Task: estimate the r2SCAN result for neutral Nb_i in SrNbIr2Al (I-4m2, #119) (25-atom cell, from the pure elements).
Answer: defect formation energy 2.0 eV